Calculations on the reaction RuO3(OH)* + H* → RuO3* + H2O* on the Ru(0001) surface with harmonic transition-state theory on r²SCAN+rVV10//rev-vdW-DF2 (remark: the same calculation in rev-vdW-DF2 missed its lab check on barriers; a lower path, on which other bonds change too, may exist) yield a lg(kf/s⁻¹) at 200 °C, site-normalised, unit coverages of -4.0, a lg(kf/s⁻¹) at 300 °C, site-normalised, unit coverages of -0.7, a lg(kf/s⁻¹) at 400 °C, site-normalised, unit coverages of 1.6 and a base-10 logarithm of the per-site reverse rate constant in s⁻¹ at 300 °C and unit coverages of 0.6.